Computed values

## galena (PbS), (111) in-plane biaxial strain of +1.5%
PET-MAD-S 1.6 (machine-learned potential) results
strain energy E_s: 2.681 meV atom⁻¹
average in-plane stress (σ_xx + σ_yy)/2 (tensile > 0): 1.056 GPa

## AgAl3 (I4/mmm)
DFT-PBEsol results
electron-phonon resistivity at 300 K: 6.4 μΩ-cm

## perovskite TaKO3, under uniaxial strain of -3% in the [001] direction
DFT-PBEsol results
lowest zone-center optical phonon frequency (negative if imaginary): -116.2 cm^-1

## rock-salt LaP (Fm-3m)
DFT-PBEsol results
electronic density of states near the Fermi level (within about 0.4 eV): 0.210 states/eV per atom
arithmetic mean of the Voigt and Reuss shear moduli: 46.45 GPa
Hill Young's modulus E_H: 116.3 GPa
elastic constant C11: 181.5 GPa
elastic constant C12: 26.50 GPa
elastic constant C44: 32.55 GPa

## beta-Mg2Si, (110) in-plane biaxial strain of -0.5%
DFT-r2SCAN results
strain energy E_s: 0.477 meV atom⁻¹
average in-plane stress (σ_xx + σ_yy)/2 (tensile > 0): -0.731 GPa

## TaRuBa2O6 (Fm-3m)
DFT-PBEsol results
v_L (polycrystal): 6.173 km/s
speed of sound (shear waves, polycrystal): 3.403 km/s
θ_D from elastic constants: 479.7 K

## NiRh3 (P-6m2)
DFT-PBEsol results
ΔH_f: 0.07 eV per atom

## SnAuMg (P63mc)
DFT-PBEsol results
electron-phonon resistivity at 300 K: 13.3 μΩ-cm

## ScHf3B8 (P6/mmm)
DFT-PBEsol results
ρ: 9.475 g/cm3
average nearest-neighbor distance: 2.035 Å
lattice parameter a: 6.255 Å
c: 3.450 Å
Hf–neighbour distance averaged over the 12 closest atoms: 2.497 Å
Sc–neighbour distance averaged over the 12 closest atoms: 2.496 Å

## LiAlO2 (R-3m), on the lattice of LiRhO2
DFT-PBEsol results
remark: without LO-TO splitting
top zone-centre optical mode: 614 cm^-1

## AlCu (P4/mmm)
DFT-PBEsol results
electronic density of states near the Fermi level (within about 0.4 eV): 0.308 states/eV per atom
highest Γ-point phonon frequency of the simulation cell: 333.2 cm^-1

## VTiSiGe (Cmm2)
PET-OMAD-S (machine-learned potential) results
atomic volume: 14.1 Å³ per atom